r²SCAN predicts that calcium diffusion via vacancies in N3 Nb4 in I4/mmm (on the Nb sublattice, in a pair with one Nb vacancy) has a Bader charge of Ca in the lowest-energy configuration of 1.29 e, a local magnetic moment on Ca in the most stable configuration of 0 μB, a ground-state relaxation volume of 1.7 Å^3 and a shortest Ca–N interatomic distance in the most stable configuration of 2.28 Å. r²SCAN gives interstitial Ca in a-SiCN:H with 21 at.% H (0 charge state, average over supercells) (remark: the glass is a bond-switching model; the guest binds to a flaw of the glass in some cells) a Bader charge of calcium (Ca) at the beginning of the diffusion hop of 1.57 e, a N↑ − N↓ in the initial state of migration of 0.0 μB, a nearest-neighbour distance of Ca in the initial state of migration of 2.32 Å and a strain energy of the glass in the initial state of migration of 2.16 eV. r²SCAN gives calcium diffusion via vacancies in Pd2 Si1 in P6̄2m (on the Pd sublattice, in a pair with one Pd vacancy) a Bader charge on Ca at the saddle point of 1.37 e, a magnetic moment of Ca at the transition state of 0 μB, a relaxation volume ΔV_rel at the transition state of 12.5 Å^3, a shortest Ca-Pd interatomic distance at the saddle point of 2.78 Å and a shortest Ca-Si interatomic distance at the saddle point of 2.97 Å. r²SCAN gives an excess Ca atom in non-crystalline Ta₃N₅ (+2 charge state, average over supercells) (remark: a learned potential made the glass) a Bader charge of calcium (Ca) at the saddle point of the diffusion hop of 1.46 e, a saddle-point net spin moment for migration of 0.0 μB, a distance between Ca and the closest neighboring atom in the activated state of migration of 2.17 Å and a saddle-point strain energy of the amorphous network during migration of 4.14 eV. r²SCAN gives the (Ti(Al)–Ca(Al)) defect complex in wurtzite AlN (charge 0, atom: Ca with 4 N at 2.19 to 2.23 Å, part of the defect) a QTAIM atomic charge of Ca in the ground state of 1.40 e. r²SCAN gives Ca migration by the vacancy mechanism in NiSi2 in Fm-3m (on Si's site, paired with a vacancy of Si) a Bader charge on Ca at the saddle point of 1.26 e, a magnetic moment of Ca at the transition state of 0 μB, a relaxation volume ΔV_rel at the transition state of 5.7 Å^3, a shortest Ca-Ni interatomic distance at the saddle point of 2.45 Å and a shortest Ca-Si interatomic distance at the saddle point of 2.81 Å. r2SCAN+rVV10 gives one Ca atom on free-standing monolayer 1H-MoSe2 with a vacancy of one Mo and all its six Se neighbours (where it lands) a Bader charge of Ca of 1.48 e, a μ_Ca (Hirshfeld) of 0.03 μB, a N↑ − N↓ of 2 μB, a shortest Ca-Se distance of 3.09 Å and a shortest Ca-Mo distance of 3.50 Å. r²SCAN predicts that the (W(Hf)–Ca(Hf)) defect complex in monoclinic HfO₂ in P2₁/c (charge 0, atom: Ca with 7 O at 2.19 to 2.42 Å, part of the defect) has a QTAIM atomic charge of Ca in the ground state of 1.57 e.